DFT (r2SCAN) run on YNi on BAs(110) finished: areal energy density of the interface = -0.83 J/m²